Formula; Symmetry; System; Theory; Remark; Result
amorphous HfO2 with 6.7 OH per nm²; -; "Cl atom (bonded to Si; one of 2 alike) of intact adsorbed SiCl2, coverage 0.84 per nm²"; PBEsol ΔSCF on r2SCAN+rVV10 geometries; "not checked against measurements; one small patch, and a learned potential made the glass; a bond of the surface opens"; Cl 2p3/2 binding energy minus that of Cl bonded to Si in gaseous SiCl2 -3.21 eV
alpha-quartz SiO2; P3_221; H-vacancy pair (H_{i}–v_{Si}), in its lowest form at each charge; hybrid DFT (HSE06); "the supercell may bias an open shell's anisotropy; depends on the cell's size; not checked against measurements"; "ΔEf (q = 0) at a hydrostatic volume change ΔV/V0 = -1.5% -29 meV; ΔEf (q = 0) at a hydrostatic volume change ΔV/V0 = +1.5% 51 meV; formation enthalpy change of the defect in charge state 0 with -2% equibiaxial strain in the (001) plane 119 meV; formation energy at -1% strain under [100] uniaxial stress relative to the unstrained crystal, charge state 0, energetically most favourable orientation -50 meV; formation energy at +1% strain under [100] uniaxial stress relative to the unstrained crystal, charge state 0, energetically most favourable orientation -79 meV"